1. Li$_{2}$SO$_{4}$ in No. 63: r2SCAN E$_{form}$ -2.0 eV atom⁻¹ [expt.: Li2SO4 (β, P21/c): formation enthalpy -343.33 kcal/mol, or -2.1269 eV/atom]
2. Cd$_{3}$Hg in No. 166: r²SCAN+rVV10 E$_{form}$ 0.0 eV atom⁻¹ [expt.: Cd3Hg (phase not stated): formation enthalpy -6.52 kJ/mol]
3. NaSrBiF6 in P3: HSE06 E$_{form}$ -3.1 eV atom⁻¹
4. Ni5Si3 in Pbam: PBE E$_{form}$ -0.5 eV atom⁻¹
5. Ni$_{2}$Sc$_{3}$Si$_{4}$ in No. 189: PBE E$_{form}$ -0.8 eV atom⁻¹
6. AlBiBaS$_{4}$ in No. 14: r²SCAN+rVV10 E$_{form}$ -1.3 eV atom⁻¹
7. NiLiF$_{3}$ in No. 62: r2SCAN E$_{form}$ -2.6 eV atom⁻¹
8. Ca2VO3Cl in P4/nmm: r2SCAN E$_{form}$ -2.9 eV atom⁻¹
9. AgF8W in P21/m, No. 11: r²SCAN+U E$_{form}$ -2.3 eV atom⁻¹
10. Sc$_{2}$Rb$_{3}$Cs$_{3}$Cl$_{12}$ in No. 230: r²SCAN+rVV10 E$_{form}$ -2.4 eV atom⁻¹
11. RuCrAs in No. 62: PBE E$_{form}$ -0.1 eV atom⁻¹
12. Y2SbAs in I41/amd: r²SCAN+rVV10 E$_{form}$ -1.6 eV atom⁻¹
13. V$_{3}$P in No. 223: PBE E$_{form}$ -0.7 eV atom⁻¹
14. tetragonal tungsten bronze Ta$_{5}$Ba$_{3}$O$_{15}$: r2SCAN E$_{form}$ -3.3 eV atom⁻¹
15. GaNi$_{2}$Tb in No. 51: PBE E$_{form}$ -0.6 eV atom⁻¹
16. VTi$_{3}$C$_{2}$N$_{2}$ in No. 139: r2SCAN E$_{form}$ -1.3 eV atom⁻¹
17. Pd$_{2}$TeCl$_{2}$ in No. 44: optB86b-vdW E$_{form}$ -0.4 eV atom⁻¹
18. Ag3BCl6 in C2/m: r2SCAN E$_{form}$ -0.8 eV atom⁻¹
19. AlTi$_{2}$Sc in No. 63: PBE E$_{form}$ -0.2 eV atom⁻¹
20. Ga$_{5}$Y$_{3}$ in No. 63: PBE E$_{form}$ -0.7 eV atom⁻¹
21. ZrIBr in Pmn21: r²SCAN+rVV10 E$_{form}$ -1.3 eV atom⁻¹
22. RuZr$_{6}$Sb$_{2}$ in No. 189: r2SCAN E$_{form}$ -0.7 eV atom⁻¹
23. Co2HfSi in Fm-3m: r2SCAN E$_{form}$ -0.6 eV atom⁻¹
24. BaLiTeF in No. 129: r²SCANh E$_{form}$ -2.6 eV atom⁻¹
25. LiBF$_{4}$ in No. 63: HSE06 E$_{form}$ -3.1 eV atom⁻¹ [expt.: LiBF4 (P3121): formation enthalpy -1876 kJ/mol, or -3.241 eV/atom (298 K)]
26. RbCaRh4SiP3 in I4/mmm: r2SCAN E$_{form}$ -0.9 eV atom⁻¹
27. PdOsTi$_{2}$ in No. 123: PBE E$_{form}$ -0.6 eV atom⁻¹
28. Pb$_{4}$TlSbO$_{6}$ in No. 35: r²SCAN+rVV10 E$_{form}$ -1.2 eV atom⁻¹
29. Heusler PbPd$_{2}$Er: r2SCAN E$_{form}$ -0.8 eV atom⁻¹
30. CrKPO$_{4}$ in No. 15: PBEsol E$_{form}$ -2.0 eV atom⁻¹
31. CsGeI3 in R3m: PBE E$_{form}$ -0.9 eV atom⁻¹
32. Si$_{2}$IBr$_{4}$ in No. 2: r²SCAN+D3 E$_{form}$ -0.5 eV atom⁻¹